DFT results

We ran r2SCAN+U shifted to the HSE06 gap on LiBiCoF6 (space group P-31c) and found that its direct absorption onset at α = 1 μm⁻¹ is 5.53 eV, its computed optical absorption onset relative to E_g is 0.51 eV, its direct absorption onset at α = 10 μm⁻¹ is 6.34 eV, its direct absorption coefficient at 589 nm is 0.00 per μm and its η_max of an ideal 0.5 μm thick solar cell (direct transitions only) is 0.0 %.